First-principles data

PET-MAD-S 1.6 (machine-learned potential) gives RuTaSi(010) surface in Pnma (5.8 Å film) a surface formation energy of 3.04 J m⁻². When AlV3 (phase not stated) is measured, the band gap is 0 eV (a metal, no gap). r²SCAN predicts that D03 AlV$_3$ has a calculated electronic band gap of 0.00 eV. r²SCAN+rVV10 gives GaCrAg$_2$F$_8$(010) surface in Cmmm (11.4 Å film) an electron affinity χ of 4.50 eV. PBEsol predicts that Cu substituting for Ga in Cr2GaC MAX phase in P63/mmc (1 in 8) has a lattice constant a of 2.819 angstrom, a unit-cell parameter c of 12.43 angstrom, an average bond length at the dopant site (12 nearest neighbors) of 2.722 angstrom and an atomic volume change ΔΩ/Ω$_0$ of -0.481 %. HSE12 gives the (010) surface of Sr5CaO6 in C2/m (16.1 Å film) a calculated electronic band gap of 3.13 eV. HSE06 predicts that Zn$_2$CdMgSe$_4$(010) surface in Cm (8.2 Å film) has an electron affinity χ of 3.59 eV. r²SCAN+SOC gives Cd substituting for Ga in La2Ag3GaAl4 in P-4m2 (1 in 4) a N(E) within ~0.4 eV of E$_F$ of 0.450 states/eV per atom. PBEsol predicts that Ag$_4$SrGe$_2$(100) surface in Cmmm (4.4 Å film) has a work function φ of 3.68 eV. WC gives a (010) thin film of ZnBeS$_2$ (about 12 Å thick ({10-10} on the underlying hexagonal axes), with Se for the outermost S) a calculated E$_g$ (direct) of 2.641 eV. PET-OMat-S (machine-learned potential) predicts that a neutral Ca vacancy in BaCaMg in I4mm (27-atom cell, from the pure elements) has a formation enthalpy of 1.00 eV. HSE06 gives the (100) surface of CuIn5 in I4/mcm (7.0 Å film) a N(E) within ~0.2 eV of E$_F$ of 0.458 states/eV per atom. CHGNet 0.3.0 (machine-learned potential) gives W4Al3InO16 in P-1 a G$_{Hill}$ of 60.45 GPa, a VRH-averaged elastic modulus E of 162.9 GPa, a maximum phonon frequency at Γ (simulation cell) of 788.4 cm-1, an enthalpy of mixing ΔH$_{mix}$ from the I41/a end members WAlO$_4$ and WInO$_4$ of 17.40 meV/atom, a ν$_H$ of 0.348 and a polycrystalline longitudinal elastic wave velocity v$_l$ of 5.952 km/s.